Simulation summary

Task: estimate the DFT (LDA) result for a (0001)-oriented surface of gold antimonide Au2Sb [P6_3/mmc, #194] (film thickness 4.3 Å) (remark: doubtful: it includes the strain energy of another functional's geometry).
Answer: E_surf 1.63 J/m^2

Q: What does TASK give for a (0 0 1)-oriented surface of molybdenum silicide MoSi2 [Pnma, #62] (film thickness 4.2 Å) (remark: doubtful)?
A: The work function Φ is 3.36 eV.
Experiment gives MoSi2 (I4/mmm) a work function of 4.5 eV.